Computed values

## Cd2HgTe3 (space group I-4m2), (100) surface, 9.4 Å film
r2SCAN+D4 results
electron affinity: 4.10 eV

## In<sub>3</sub>Se<sub>2</sub>S, sheet
PBEsol+D3(BJ) results
remark: doubtful
electron affinity: 4.48 eV

## HfPtS<sub>4</sub> (space group P2/m), sheet, 2L
PBEsol results
remark: doubtful: the cells may differ in a second way, such as a distortion that only some of them made, so their differences needn't come from the stated change
electron affinity: 5.29 eV

## RbLiF2 (space group C2/c), (001) surface, 11.6 Å film
HSE06@PBE results
electron affinity: 0.74 eV

## (11-20)-oriented α-lithium metaaluminate surface, film thickness 4.2 Å
r2SCAN results
electron affinity: 2.43 eV

## delta-gallium(II) selenide (space group P6<sub>3</sub>mc), sheet, 2L
PBE+D3(BJ) results
electron affinity: 3.99 eV
experiment: GaSe (phase not stated): electron affinity 3.35 eV

## Na<sub>2</sub>HCl, (11-20) film, ~7 Å thick ({110} of the parent cubic lattice), outermost Cl replaced by F
LDA results
electron affinity: 1.31 eV

## (11-20)-oriented Ga<sub>3</sub>Al<sub>2</sub>As<sub>5</sub> surface (space group R3m), film thickness 8.1 Å
vdW-DF-C09 results
electron affinity: 3.97 eV

## rutile TiO2 (space group P42/mnm), (100) surface, 6.9 Å film
RPBE results
electron affinity: 5.50 eV
experiment: TiO2 (rutile, P42/mnm): electron affinity 3.9 eV (approximate)

## W<sub>4</sub>Te<sub>5</sub>Se<sub>3</sub>, sheet
HSE06@PBE results
remark: doubtful
electron affinity: 3.00 eV

## (11-20)-oriented rhombohedral BiAlO<sub>3</sub> surface (space group R3c), film thickness 8.0 Å
PBE+D4 results
electron affinity: 3.62 eV

## (0 1 0)-oriented In<sub>3</sub>PAsSb surface (space group Cm), film thickness 4.4 Å
HSE06 results
electron affinity: 3.28 eV

## (1 1 0)-oriented Hg<sub>2</sub>SeTe surface (space group Pmc2<sub>1</sub>), film thickness 11.6 Å
LDA results
electron affinity: 4.97 eV

## zinc-blende CdTe (space group F-43m), (110) surface, 7.0 Å film
PBE results
electron affinity: 3.81 eV
experiment: CdTe (cubic, F-43m): electron affinity 4.4 eV

## As<sub>4</sub>S<sub>3</sub>Se<sub>3</sub>, sheet
HSE06@PBE results
remark: doubtful
electron affinity: 4.15 eV

## (11-20)-oriented CuPt-ordered InGaSb<sub>2</sub> surface, film thickness 9.1 Å
HSEsol results
electron affinity: 3.85 eV

## (11-20)-oriented WMoN<sub>2</sub> surface (space group P3m1), film thickness 5.8 Å
PBEsol results
electron affinity: 4.15 eV

## GeSi3O8 (space group Immm), (001) surface, 9.1 Å film
HSE06@PBE results
electron affinity: 4.74 eV

## PbSb<sub>2</sub>Te<sub>4</sub>, sheet
HSE06 results
electron affinity: 4.30 eV

## (10-10)-oriented hexagonal-diamond germanium surface, H-capped slab of thickness 13.9 Å
HSE06 results
electron affinity: 3.45 eV

## (11-20)-oriented GaAlPSb surface (space group R3m), film thickness 4.1 Å
PBE results
electron affinity: 3.66 eV

## (1 0 0)-oriented Hg<sub>2</sub>ZnTeS<sub>2</sub> surface (space group Imm2), film thickness 6.4 Å
HSE06 results
electron affinity: 3.99 eV

## (1 0 0)-oriented In<sub>4</sub>AlP<sub>5</sub> surface (space group Imm2), film thickness 4.1 Å
PBE results
electron affinity: 3.63 eV

## (1 0 0)-oriented PbCd<sub>2</sub>S<sub>3</sub> surface (space group Imm2), film thickness 6.3 Å
HSE06@PBE results
electron affinity: 3.29 eV

## Zn<sub>2</sub>GeO<sub>4</sub> (zinc orthogermanate) (space group I-42d), (1 1 0) facet, film thickness 7.6 Å
PBE results
electron affinity: 5.18 eV

## wurtzite GaSb (space group P63mc), (11-20) surface, 8.8 Å film
revPBE results
electron affinity: 3.71 eV
experiment: GaSb (F-43m): electron affinity 4.06 eV (approximate value)

## HfSiO4 (space group Cmmm), (010) surface, 6.5 Å film
LDA results
electron affinity: 5.76 eV

## MoTe<sub>2</sub> (molybdenum(IV) telluride), As<sub>Te</sub> defect in a sheet, with 12.5% arsenic
HSE06 results
remark: doubtful
electron affinity: 4.78 eV

## (0 1 0)-oriented ZnCd<sub>2</sub>Hg<sub>3</sub>S<sub>3</sub>Te<sub>3</sub> surface (space group Cm), film thickness 13.0 Å
r2SCAN results
electron affinity: 4.68 eV

## (11-20)-oriented Mg<sub>2</sub>CdZnO<sub>4</sub> surface (space group R3m), film thickness 7.8 Å
LAK results
electron affinity: 4.43 eV

## Zn2SSe (space group P3m1), (11-20) surface, 5.9 Å film
LDA results
electron affinity: 3.55 eV

## (1 0 0)-oriented tetragonal rutile stannic oxide surface, film thickness 9.5 Å
PBE+D3(BJ) results
electron affinity: 6.35 eV
experiment: SnO2 (P42/mnm): electron affinity 4.8 eV